First-principles data

Task: estimate the LDA result for a neutral Zn-on-In antisite in InO₄ScZn (R3m, rhombohedral) (periodic cell with 28 atoms).
Answer: mean outward displacement of first-shell atoms from the defect site -0.038 Å and largest displacement magnitude among host-lattice atoms 0.079 Å

Q: What does PBEsol give for a neutral N-site vacancy (site 4 of 4) in InN₇Sc₆ (C2/m, monoclinic) (periodic cell with 42 atoms)?
A: The mean outward displacement of first-shell atoms from the defect site is 0.090 Å and the largest displacement magnitude among host-lattice atoms is 0.091 Å.

Q: What does PBEsol give for a neutral F-site vacancy (site 4 of 5) in CaF₇HSr₃ (Amm2, orthorhombic) (periodic cell with 24 atoms)?
A: The mean outward displacement of first-shell atoms from the defect site is 0.007 Å and the largest displacement magnitude among host-lattice atoms is 0.075 Å.

Q: What does r2SCAN give for a neutral Si-site vacancy (next to 4 Si) in Si₇Sn (P4̄3m, cubic) (periodic cell with 32 atoms)?
A: The mean outward displacement of first-shell atoms from the defect site is -0.246 Å and the largest displacement magnitude among host-lattice atoms is 0.516 Å.